Calculated properties

ordered In0.6Ga0.4P0.2Sb0.8 (R3m), Bi-on-Sb substitution (site 2 of 4), substitution level 1/16 by DFT (PBEsol) => density of states within about 0.4 eV of the Fermi level 0.112 states/eV per atom
Cs2TaBrI5 (I4mm) by DFT (PBEsol) => density of states within about 0.4 eV of the Fermi level 0.714 states/eV per atom
Ti3Hf2C2N3 (R-3m), neutral interstitial H atom, calculated in a cell of 40 atoms by r2SCAN meta-GGA => density of states within about 0.4 eV of the Fermi level 0.312 states/eV per atom
titanium molybdenum carbide Ti7MoC4 (R3m), neutral Ti vacancy (site 2 of 3), calculated in a cell of 24 atoms by r2SCAN+SOC => density of states within about 0.4 eV of the Fermi level 0.532 states/eV per atom
1T-TaSe2 (P-3m1) by DFT-LDA => density of states within about 0.4 eV of the Fermi level 0.473 states/eV per atom
AlB2-type MgB2 (P6/mmm), Zr substituting for Mg, 6.25% Zr by r2SCAN+D3(BJ) => density of states within about 0.4 eV of the Fermi level 0.196 states/eV per atom
ordered Sc3.5Ga1.5N (Cmmm), neutral N vacancy, calculated in a cell of 24 atoms by r2SCAN meta-GGA => density of states within about 0.4 eV of the Fermi level 0.605 states/eV per atom
Y5BSe4 (I4/m) by r2SCAN meta-GGA => density of states within about 0.4 eV of the Fermi level 0.328 states/eV per atom
B2 CoAl (Pm-3m), Li substituting for Al, 1 in 16 by DFT (PBEsol) => density of states within about 0.4 eV of the Fermi level 0.386 states/eV per atom
iridium boride IrB3 (P63/mmc), neutral B vacancy (6-fold site), calculated in a cell of 32 atoms by DFT (PBEsol) => density of states within about 0.4 eV of the Fermi level 0.378 states/eV per atom
Ru-Au-Zn compound RuAuZn2 (P4/mmm), neutral antisite Ru on the Au sublattice, calculated in a cell of 32 atoms by HSE06 hybrid DFT => density of states within about 0.4 eV of the Fermi level 0.383 states/eV per atom
Mg-Ga-Sn compound Mg5GaSn (P4/mmm), Al-on-Ga substitution, substitution level 1/8 by HSE06 hybrid DFT (remark: doubtful) => density of states within about 0.4 eV of the Fermi level 0.234 states/eV per atom